DFT results

SrCaAl2Si2O8F2 [C2] by DFT-LDA (remark: doubtful: it includes the strain energy of another functional's geometry) → energy of mixing from CaAlSiO4F and SrAlSiO4F in the C2/c structure 0.707 meV/atom